Simulation summary

Crystal	Space group	Functional	Result
SnZrSiGeO₇	No. 1	DFT-PBEsol	energy of formation -2.39 eV/atom
Ba₂Ag₃Ga	No. 25	hybrid DFT (HSE06)	density of states within about 0.2 eV of the Fermi level 0.571 states/eV per atom